Bi3SbS6 [P21/m]
functional: r2SCAN+rVV10
remark: no self-trapped carrier was found
electron self-trapping energy: 0.00 eV
self-trapping energy of an electron on a metal or metalloid: 0.00 eV

Ca2Si5N8 [Cc]
functional: DFT (r2SCAN)
remark: no self-trapped carrier was found
electron self-trapping energy: 0.00 eV
self-trapping energy of an electron on a metal or metalloid: 0.00 eV

Y2HfO5 [Cmcm]
functional: DFT (r2SCAN)
remark: no self-trapped carrier was found
electron self-trapping energy: 0.00 eV
self-trapping energy of an electron on a metal or metalloid: 0.00 eV

zircon-type LuVO4 [I41/amd]
functional: DFT (r2SCAN)
electron self-trapping energy: 0.24 eV
depth of the self-trapped electron's level: 1.09 eV

MgHgO2 [R-3m]
functional: DFT (r2SCAN)
remark: no self-trapped carrier was found
electron self-trapping energy: 0.00 eV

cryolite-type K3YF6 [P21/c]
functional: DFT (r2SCAN)
electron self-trapping energy: 0.57 eV
depth of the self-trapped electron's level: 2.65 eV

SnNbO4 [C2/c]
functional: DFT (r2SCAN)
electron self-trapping energy: 0.31 eV
depth of the self-trapped electron's level: 0.97 eV

Ba3SnO4 [Pmn21]
functional: DFT (r2SCAN)
remark: no self-trapped carrier was found
electron self-trapping energy: 0.00 eV

clinoenstatite-type MgGeO3
functional: DFT (r2SCAN)
remark: no self-trapped carrier was found
electron self-trapping energy: 0.00 eV

Ca2TiO4 [I4/mmm]
functional: DFT (r2SCAN)
remark: no self-trapped carrier was found
electron self-trapping energy: 0.00 eV

NaLaTi2O6 [R3]
functional: DFT (r2SCAN)
remark: no self-trapped carrier was found
electron self-trapping energy: 0.00 eV
self-trapping energy of an electron on a metal or metalloid: 0.00 eV

BiInO4 [P2/c]
functional: DFT (r2SCAN)
remark: no self-trapped carrier was found
electron self-trapping energy: 0.00 eV